Calculated properties

r²SCAN predicts that the Heusler TiNi₂Al(110) surface (6.2 Å slab) has a nearest-neighbor distance averaged over all atoms of 2.452 Å, a film thickness t from the outermost nuclear positions of 4.212 Å and a shortest interatomic distance d_min of 2.399 Å.

HISS predicts that the Ni3Sn-type UPt₃(101̄0) surface (9.8 Å slab) (remark: doubtful) has a work function of 3.8 eV.

mBEEF predicts that the point defect P_O (4-fold site) in strontium tin oxide (SrSnO₃) (No. 74) (with 2.78% phosphorus) has a computed max. energy gap near EF of 0.973 eV and a computed gap between the highest occupied and lowest unoccupied levels of 0.973 eV. As measured, undoped SrSnO3 (orthorhombic, Pnma) has an optical gap of 3.88 eV (powder, UV-Vis reflectance).

HSE predicts that the (112̄0) surface plane of Ir-Co-Ag-Al compound IrCo₂AgAl₄ (No. 166) (10.4 Å slab) (remark: doubtful: it includes the strain energy of another functional's geometry) has an E_surf of 1.5 J/m².

GGA-PBEsol gives Ge₇Si₃C₆ (No. 8) a ΔEf of 0.5 eV atom⁻¹.

HSE predicts that a neutral N interstitial in CaCo2SiGe (I4mm) (25-atom cell, from the pure elements) (remark: doubtful: it includes the strain energy of another functional's geometry) has a ΔEf of 0.1 eV.

GGA-PBEsol gives the (100) surface of Mn3Ga2Al2 (C2/m) (4.0 Å film) a work function of 4.3 eV.

optPBE-vdW gives the (001) surface of IrPt (I41/amd) (7.8 Å film) a work function of 5.8 eV.

r²SCAN gives L12 Pt3In (Pm-3m) a density of states within about 0.4 eV of the Fermi energy of 0.654 states/eV per atom.

PBEsol+D3(BJ) predicts that Zn substituting for Ga in Na3GaF6 (R-3) (1 in 4) has a net spin magnetisation per cell of 1 μ_B and a max. atomic spin moment ms of 0.236 μ_B.

B3LYP predicts that the neutral point defect Ge_Se (next to 2 Ge and 1 Sn) in SnGeSe₂ (No. 14) (supercell size: 32 atoms) has a computed gap between the highest occupied and lowest unoccupied levels of 0.840 eV.

SOGGA predicts that the (100) surface plane of Mn-Fe-Ni compound MnFe₂Ni₃ (No. 12) (3.7 Å slab) has a work function of 4.2 eV.

r²SCAN predicts that the point defect Cu_Mg in magnesium cadmium sulfide (MgCdS₂) (No. 115) (1 out of 8) has a net spin magnetisation per cell of 1 μ_B and a max. atomic spin moment ms of 0.455 μ_B.

r²SCAN predicts that the point defect Bi_Se in Pb₅Se₂Te₃ (No. 71) (1 out of 6) has a cell parameter a of 4.514 Å, a b-axis length of 6.445 Å, a c-axis lattice parameter of 22.67 Å, an average bond length at the dopant site (6 nearest neighbors) of 3.207 Å and a volume change per atom of 0.775 %.

r²SCAN predicts that La₃ScAs₄Te₄ (No. 6) has a volume of 27 Å³/atom.

HSE predicts that Ti3Ir2NiInAl2 (Amm2) has a density of states within about 0.4 eV of the Fermi energy of 0.157 states/eV per atom.

GGA-PBEsol gives the neutral point defect V_Rb in cesium rubidium mercury telluride (CsRbHgTe) (No. 216) (relative to the pure elements, supercell of 32 atoms) a ΔEf of 2.1 eV.

vdW-DF-cx gives the (010) surface plane of Ag-Cu compound AgCu₆ (No. 71) (8.7 Å slab) (remark: doubtful: it includes the strain energy of another functional's geometry) an E_surf of 2.0 J/m².

HSE predicts that barium hafnium sulfide (BaHfS₃) (No. 167) has a ΔEf of -2.0 eV atom⁻¹.

r²SCAN predicts that the point defect Ge_Sb (site 3 of 3) in indium gallium antimonide (In₃Ga₂Sb₅) (No. 22) (1 out of 15) has a cell parameter a of 6.322 Å, a b-axis length of 6.333 Å, a c-axis lattice parameter of 32.09 Å, an average bond length at the dopant site (4 nearest neighbors) of 2.620 Å and a volume change per atom of -1.499 %.

GGA-PBEsol predicts that Bi substituting for Sn in SnSi2Ge3 (P21) (1 in 4) (remark: doubtful) has a substitution energy of 0.9 eV.

GGA-PBEsol gives silver aluminum gallium telluride (Ag₄Al₃GaTe₈) (No. 1) a mh* (harmonic average over directions) of 0.620 m₀ and an E_mix (ref. AgGaTe₂ and AgAlTe₂, both P21/c) of 0.628 meV/atom.

GGA-PBEsol gives the point defect Mg_Ti in Ti₂AlC MAX phase (No. 194) (1 out of 16) a density of states within about 0.4 eV of the Fermi energy of 0.442 states/eV per atom.

GGA-PBEsol gives the neutral point defect V_Se in Pb₂SSe (No. 123) (supercell size: 32 atoms) a computed gap between the highest occupied and lowest unoccupied levels of 0.000 eV.

r²SCAN+SOC gives the Ti-Ru compound Ti₃Ru (No. 71) a computed E_gap of 0.0 eV.

HSE predicts that the (001) surface of SiGe (Fmmm) (14.6 Å film, hydrogen-capped) has a z_max − z_min of the non-H nuclei in the slab of 13.11 Å and a smallest separation between two non-hydrogen atoms of 2.358 Å.

GGA-PBEsol predicts that the (110) surface plane of Hf-Mn-Rh compound Hf₂MnRh (No. 123) (8.9 Å slab) has a nearest-neighbor distance averaged over all atoms of 2.667 Å, a film thickness t from the outermost nuclear positions of 6.824 Å and a shortest interatomic distance d_min of 2.602 Å.

r²SCAN predicts that hafnium silicide (Hf₃Si) (No. 223) has a cell parameter a of 5.372 Å.

CHGNet 0.3.0 (machine-learned potential) gives the (010) surface of NaAgN2O4 (Fdd2) (8.3 Å film) an E_surf of 0.2 J/m².

GGA-PBEsol gives cobalt iron germanide (Co₂FeGe) (No. 221) a volume of 11 Å³/atom.

r²SCAN+D3(BJ)-ATM predicts that the neutral point defect Zr_Ti in zirconium titanium nitride (Zr₃TiN₄) (No. 2) (supercell size: 32 atoms) has a density of states within about 0.4 eV of the Fermi energy of 0.357 states/eV per atom.

GGA-PBEsol gives the (110) surface of VAu3 (P4/nmm) (4.4 Å film) a work function of 5.0 eV.